Calculated properties

crystal; symmetry; system; method; mean transverse strain ε_trans [%]
WTi3CN3; P3m1; +1.5% [11-20] uniaxial strain; PBE; -0.288
NbTiO4; P4/mmm; -0.8% [001] uniaxial strain; PBEsol; 0.143
CdHgS2; P3m1; -1% [11-20] uniaxial strain; PBEsol; 0.366
LaScB2O6; R-3; +0.75% [11-20] uniaxial strain; r2SCAN; -0.300
ScAlO3; R32; -2.4% [0001] uniaxial strain; PBE; 0.573
V5B2Si; I4/mcm; +2% uniaxial strain along [001]; r2SCAN; -0.382
WMoN; I41md; +1% [110] uniaxial strain; PBEsol; -0.324
TiSnNbS6; P3m1; -2% [11-20] uniaxial strain; PBE+D3(BJ); 0.417